Computed values

Al(CH3)Cl adsorbed on Rh(211); rev-vdW-DF2 (remark: some starts fell apart, so it may be short-lived); minimum bond length from adsorbed-species aluminum to surface rhodium: 2.50 angstrom; minimum bond length from adsorbed-species carbon to surface rhodium: 2.13 angstrom; minimum bond length from adsorbed-species chlorine to surface rhodium: 2.49 angstrom; d(Al–C) in the adsorbate: 2.38 angstrom; max. C-H bond length (adsorbate): 1.12 angstrom; d(Al–Cl) in the adsorbate: 2.28 angstrom
Al(acac) adsorbed on Al/Rh-terminated RhAl(110), acac: acetylacetonate; rev-vdW-DF2; minimum bond length from adsorbed-species aluminum to surface rhodium: 2.44 angstrom; nearest-neighbour distance from adsorbate Al to surface Al: 2.91 angstrom; largest C-C bond length inside the adsorbate: 1.49 angstrom; max. Al-O bond length (adsorbate): 1.84 angstrom; d(C–O) in the adsorbate: 1.30 angstrom